Formula & Symmetry & Functional & Result \\
\hline
trigonal PbMnOsO6 & P-31c & r2SCAN+U & Mn-site μ_spin magnitude (incl. SOC) 2.59 Bohr magnetons; Os-site μ_spin magnitude (incl. SOC) 0.77 Bohr magnetons \\
trigonal PtAu2Sn6 & P-31m & r²SCAN & Pt 5d PDOS per atom integrated over occupied states 9.0; barycentre of the filled part of the Pt 5d band referenced to the Fermi energy -3.63 eV; Au 5d PDOS per atom integrated over occupied states 9.5; barycentre of the filled part of the Au 5d band referenced to the Fermi energy -5.30 eV; Sn 5s PDOS per atom integrated over occupied states 1.6; barycentre of the filled part of the Sn 5s band referenced to the Fermi energy -6.97 eV \\
orthorhombic CaBi2IrO8 & Cmmm & r²SCAN & Bi 6s PDOS per atom integrated over occupied states 1.3; barycentre of the filled part of the Bi 6s band referenced to the Fermi energy -9.40 eV; Bi 6p PDOS per atom integrated over occupied states 1.1; barycentre of the filled part of the Bi 6p band referenced to the Fermi energy -5.01 eV; Ir 5d PDOS per atom integrated over occupied states 6.2; barycentre of the filled part of the Ir 5d band referenced to the Fermi energy -4.65 eV \\
rhombohedral Li12PuN6 & R-3 & r²SCAN & atomic volume 10 Å³/atom \\
orthorhombic Ba4Ir3O10 & Cmce & HSE & density of states effective mass of holes 2.8 m₀; effective density of states in the valence band at 300 K 1.1e+20 cm^-3 \\
monoclinic Na3TbBi2S6 & C2/m & r²SCAN & conduction-band effective mass 0.63 m₀ \\
monoclinic K3YAc2S6 & C2/m & r2SCAN+rVV10 & dNN(Y–S) 2.79 Å; dNN(Ac–S) 2.98 Å; dNN(K–S) 3.19 Å \\
monoclinic Ta8NbW2 & C2/m & r²SCAN & elastic constant C44 69.2 GPa; elastic constant C55 71.1 GPa; elastic constant C66 67.6 GPa; elastic constant C15 -3.4 GPa; elastic constant C25 -7.3 GPa; elastic constant C35 0.7 GPa \\
C16H16Cl2N2O3 & P-1 & r2SCAN+rVV10 shifted to the HSE06 gap & static refractive index n(0) 1.84; high-frequency dielectric constant 3.40; refractive index n (λ = 589 nm) 1.94; static electronic birefringence 0.602; birefringence (λ = 589 nm) 0.770; lowest photon energy with direct absorption coefficient α_dir ≥ 1 μm⁻¹ 3.60 eV \\
monoclinic CsP2IO8 & C2/m & r2SCAN shifted to the HSE06 gap & refractive index at 589 nm in a direction 31° from the a axis 1.88; refractive index along the b axis at 589 nm 1.97; n (λ = 589 nm, E at 25° to c) 2.00 \\
tetragonal Rb3Pa2H2O5 & I4/mmm & r²SCAN & interband ε2 at 3 eV 0.03; interband ε2 at 5 eV 2.9 \\
orthorhombic Ba2NiF6 & Cmce & r2SCAN+U & Ba 5p PDOS per atom integrated over occupied states 5.9; normalized first moment of the occupied Ba 5p projected density of states about the VBM -9.27 eV; Ni 3d PDOS per atom integrated over occupied states 8.1; normalized first moment of the occupied Ni 3d projected density of states about the VBM -2.29 eV; F 2p PDOS per atom integrated over occupied states 5.8; normalized first moment of the occupied F 2p projected density of states about the VBM -2.17 eV \\